First-principles data

compound & system & theory & remark & harmonic vibrational frequency [cm^-1] & harmonic freq. (deuterated, H → D) [cm^-1] \\
\hline
α-cristobalite SiO2(101) with 4.9 single silanols per nm² & band of the Hf-N stretch of N bonded to two C and Hf (mixed with the rock of CH3 bonded to N; symmetric N-C stretch of CH3 bonded to N; the higher in wavenumber of 2 such; one mode per cell) at the reacting site after the step O-H* + HfCp(NMe2)3 → O-Hf(C5H5)(NMe2)2* + HNMe2, 1.6 nm² cell & r2SCAN+rVV10 & such values missed their lab check in r2SCAN+rVV10; the product may have lower forms & 546 & 484 \\